Calculated properties

Sr2SbPO6 (Fm-3m, no. 225); MACE-MPA-0 (machine-learned potential); incompressibility 131 GPa